Calculated properties

- amorphous InGaZnO4 (a-InGaZnO4), O atom (neighbours Zn at 1.92 Å (which has 5 O), Zn at 2.00 Å (4 O), In at 2.09 Å (6 O), In at 2.51 Å (6 O); 2.52 Å from the defect) at interstitial H (charge 0; as H on metal; nearest metals Zn at 1.7 Å, In at 2.1 Å, In at 2.7 Å, In at 3.1 Å and Ga at 3.3 Å): LAK on r2SCAN geometries (remark: a learned potential made the glass; the structure isn't a minimum in HSE06; this form is never the stable one in HSE06) s-orbital spin population in the atom's PAW sphere 0.004 electrons, p spin population ρp inside the atom's PAW sphere 0.093 electrons
- pristine W(110), MoCl5 adsorbed on a full inhibitor layer of pentanenitrile (bound by BuCN → C5H8N* + ½ H2; 2.7 per nm²), simulation cell cross-section 1.48 nm²: optB88-vdW//r2SCAN+rVV10 (remark: not checked against measurements) adsorption energy for molecular (undissociated) adsorption, negative if favourable -1.75 eV
- OH-terminated α-cristobalite SiO2(101) bearing 4.9 single Si–OH groups per square nanometer, N atom (in C6H17N2OZr; bonded to 2 C and Zr; one of 2 alike) of the adsorbed product of the step O-Zr(NEtMe)3* + H2O → O-Zr(NEtMe)2(OH)* + HNEtMe (earlier: Zr(NEtMe)4 binds at O-H and loses NEtMe as HNEtMe), θ = 0.61 nm⁻²: r2SCAN ΔSCF on r2SCAN+rVV10 geometries (remark: its lab check passed, but had no case like this; the product may have lower forms) binding energy Eb of the nitrogen 1s level with respect to the vacuum level of the surface without adsorbates (calibrated to one measured line) 402.74 eV
- Ge(100)-(2×1), with one F on each dimer atom, etch step (*Ge)GeF3 + HF(g) → *GeH + GeF4(g) (HF breaking the last Ge-Ge back bond; once the site has reacted with 2 F2), 1.28 nm² cell: HSE06-D3(BJ)//r2SCAN+rVV10 (remark: its k-points omit Γ, so the gap may be too wide) calculated pre-reaction bandgap of the thin slab with surface states 1.83 eV, vacuum-referenced highest occupied eigenvalue of the slab prior to the step -7.80 eV, E_LUMO (slab, before reaction, vs. vacuum) -5.98 eV, calculated transition-state bandgap of the thin slab with surface states 1.83 eV
- Cl-passivated Si(001)-(2×1), reaction SiH2(g) + Cl* → SiH2Cl* (insertion in a surface bond) at a surface Ge atom next to Si, periodic surface cell, 2.36 nm²: r2SCAN+rVV10 Si–Ge distance for the bond formed in the reaction, in the product 2.40 Å, Si–Cl distance for the bond formed in the reaction, in the product 2.04 Å
- alpha-Al2O3 (space group R-3c), Hf on Al's site next to interstitial H, charge -2, C1 symmetry: PBEsol at r2SCAN's lattice d(H–Al) at the defect 1.656 Å
- lone yttrium atom on a free-standing one-layer 1H-MoS2 membrane with one missing S atom in the top face: HSE06+rVV10 on r2SCAN+rVV10 geometries (remark: the same calculation in r2SCAN+rVV10 missed its lab check) Eb at the lowest-energy site, relative to the free atom (positive = bound) 6.32 eV, energy at the penetration transition state, referenced to the free atom 0.25 eV, lowest-energy-site energy with respect to an adatom on the pristine monolayer -3.73 eV, energy at the through-sheet saddle point with respect to an adatom on the defect-free sheet 2.84 eV
- AlH2Cp adsorbed on Al-terminated RuAl(100): optB88-vdW//rev-vdW-DF2 (remark: the same calculation in rev-vdW-DF2 missed its lab check) formation energy (against AlH2Cp(g)) -2.50 eV, ΔEf (vs. Al(s), CH4(g), H2(g)) 3.90 eV
- monoclinic hafnium oxide (space group #14), Se_{O}, at the O site with 4 Hf neighbors (average distance 2.20 Å), spin moment 0 μB in the +4 charge state and 1 μB in the +3 charge state, with the +3 charge state in a metastable structure: DFT-r2SCAN (remark: it has rearranged away from the named sites; one charge is never the lowest (negative U); such barriers missed their lab check, and real ones can be far lower) Marcus electron-capture barrier, q = +4 0.12 eV
- the reaction NCCN* → 2 CN* on Mo(321): r2SCAN+rVV10//rev-vdW-DF2 (remark: not checked against measurements) reaction energy for separately adsorbed reactants and products -1.52 eV
- ZrO2 with the monoclinic P21/c structure and 6.25% cationic substitution by Ce, polar-phase (111) in-plane lattice, ε∥ = +2%, this phase in its lowest-energy epitaxial orientation, single quasirandom Zr30Ce2O64 supercell: r2SCAN+rVV10 volume per cation site 34.42 Å³, mean biaxial stress (tension positive) -1.4 GPa
- CFCO adsorbed on Cu(111): r2SCAN+rVV10//rev-vdW-DF2 (remark: the same calculation in rev-vdW-DF2 missed its lab check) formation energy ΔEf with respect to gaseous H2O, CH4, HF and H2 5.27 eV
- short-circuited metal-ferroelectric-metal capacitor of P4mm BaTiO3(001) with SrO-terminated SrRuO3(001) as the metal, 17 cation planes thick, ending in TiO2, cubic perovskite SrRuO3 strained to fit the film, abrupt single-domain model, with Zr in place of all the outermost cations at its top interface, polarized away from the top interface, at the interface that the polarization points away from: r2SCAN+rVV10 (remark: not checked against measurements) number of contacts per unit area between film Zr and electrode O atoms 6.4 per nm², d_min(Zr_film–O_electrode) 2.19 Å, mean interfacial bond length between film Zr and electrode O 2.19 Å, number of contacts per unit area between film O and electrode Sr atoms 25.4 per nm², d_min(O_film–Sr_electrode) 2.75 Å, mean interfacial bond length between film O and electrode Sr 2.75 Å
- [Mn(OH)3(H2O)]⁻ = [Mn(OH)4]²⁻ + H⁺ (aqueous): PBE0-D3(BJ)/SMD//B3LYP-D4 with no outer waters and a literature proton hydration energy (remark: the same calculation in ωB97M-V/SMD missed its lab check; the method's mean absolute error on like measurements is 4.1 log units) −log₁₀ Ka (T = 25 °C) 18.2
- hydroxylated m-ZrO2(-111) with 4.5 × 10¹⁴ bridging OH/cm², bis(ethylcyclopentadienyl)ruthenium adsorbed on a full inhibitor layer of acetic acid (bound by AcOH + OH* → C2H3O2* + H2O; 4.5 per nm²), less one molecule per cell,, simulation cell cross-section 1.33 nm²: transition-state theory on HSE06-D3(BJ)//r2SCAN+rVV10 (remark: not checked against measurements; with estimated vibrations) Ea(molecular desorption, 250 °C) in the Arrhenius rate law 1.13 eV, log10 of the rate coefficient for molecular desorption in s⁻¹ at 150 °C 4.7, log10 of the rate coefficient for molecular desorption in s⁻¹ at 250 °C 7.3, log10 of the rate coefficient for molecular desorption in s⁻¹ at 350 °C 9.1
- one Zn atom on free-standing monolayer 1T-ZrS2 with two S vacancies, one in each face and as close as they can be: r2SCAN+rVV10 (remark: this method missed its lab check; the empty opening is metastable) Eb at the lowest-energy site, relative to the free atom (positive = bound) 1.17 eV, energy at the penetration transition state, referenced to the free atom -0.27 eV, energy of the Zn atom at its global minimum site, bulk Zn as reference 0.52 eV, transition-state energy for passing through the sheet, relative to bulk Zn 1.42 eV, lowest-energy-site energy with respect to an adatom on the pristine monolayer -0.84 eV, energy at the through-sheet saddle point with respect to an adatom on the defect-free sheet 0.06 eV